DFT results

CdInSbTe [R3m], small electron polaron; r2SCAN+rVV10 (remark: no self-trapped carrier was found); self-trapping energy EST: 0.00 eV